DFT results

Calculations on orthorhombic La₂PTe [Pmmn, orthorhombic] with HSE03 yield a near-Fermi-level density of states (DOS, window half-width ≈ 0.4 eV) of 0.320 states/eV per atom, a GH of 37.05 GPa, an aggregate Young's modulus Y (VRH) of 93.49 GPa, a maximum phonon frequency at Γ (simulation cell) of 262.1 1/cm, a Poisson's ratio (Hill) of 0.262 and a longitudinal wave speed cL in a polycrystal of 4.405 km/s.
With DFT (r2SCAN), we obtain for orthorhombic Pd₅Zn₂Si [Pbam, orthorhombic] a near-Fermi-level density of states (DOS, window half-width ≈ 0.4 eV) of 0.266 states/eV per atom.